Simulation summary

## SrNi2Sb2 (I4/mmm)
r2SCAN+SOC results
DOS within ~0.2 eV of EF: 0.467 states/eV per atom

## LaNi2In (No. 38)
MS-PBEl results
DOS within ~0.2 eV of EF: 0.463 states/eV per atom
avg. Fermi velocity vF: 3.587 10⁵ m/s

## cuprous selenide (Cu2Se) (No. 164)
WC results
DOS within ~0.2 eV of EF: 0.439 states/eV per atom
elastic modulus C11: 148.7 GPa
elastic modulus C12: 86.52 GPa
elastic modulus C13: 75.58 GPa
elastic modulus C33: 108.0 GPa
elastic modulus C44: 10.78 GPa

## Ag2CuAlSe4 (No. 82), +3.6% uniaxial strain along [001]
r2SCAN results
DOS within ~0.2 eV of EF: 0.751 states/eV per atom
E(ε) − E(0): 1.897 meV atom⁻¹
σ_uniaxial (tensile > 0): 0.844 GPa

## BaY2N2 (No. 139), on the lattice of BaY2O2
r2SCAN results
DOS within ~0.2 eV of EF: 1.052 states/eV per atom

## Tl2Bi2Se5 (No. 164)
r2SCAN+rVV10 results
DOS within ~0.2 eV of EF: 0.280 states/eV per atom

## TiV3In2B2 (No. 156), on the lattice of TiV3In2C2
PBEsol results
DOS within ~0.2 eV of EF: 0.509 states/eV per atom

## HfTiSiGe (No. 11)
PBEsol results
DOS within ~0.2 eV of EF: 0.376 states/eV per atom

## LaCoGaSi (Cmcm)
HSE06 results
DOS within ~0.2 eV of EF: 0.622 states/eV per atom

## NaCa2Ga4 (No. 71), -2.25% biaxial strain in the (100) plane
WC results
DOS within ~0.2 eV of EF: 0.538 states/eV per atom

## CaScSeS (R3m), on the lattice of CaYSeS
BEEF-vdW results
DOS within ~0.2 eV of EF: 0.591 states/eV per atom
avg. Fermi velocity vF: 3.628 10⁵ m/s

## C2GeSi (No. 160), -2% biaxial strain in the (0001) plane
r2SCAN+rVV10 results
DOS within ~0.2 eV of EF: 0.198 states/eV per atom
E(ε) − E(0): 13.35 meV atom⁻¹
mean in-plane stress σ∥ (positive = tensile): -9.251 GPa

## PdWS2Se2 (C2/m)
r2SCAN results
DOS within ~0.2 eV of EF: 0.522 states/eV per atom

## CaInSn4 (Immm), on the lattice of SrInSn4
r2SCAN results
DOS within ~0.2 eV of EF: 0.398 states/eV per atom

## strontium copper tungstate (Sr2CuWO6) (No. 87), +1.5% biaxial strain in the (100) plane, other dimensions held
PBEsol results
DOS within ~0.2 eV of EF: 0.307 states/eV per atom
E(ε) − E(0): 4.506 meV atom⁻¹
mean in-plane stress σ∥ (positive = tensile): 4.220 GPa

## Ta5Cu3 (P4/mmm)
r2SCAN results
DOS within ~0.2 eV of EF: 0.714 states/eV per atom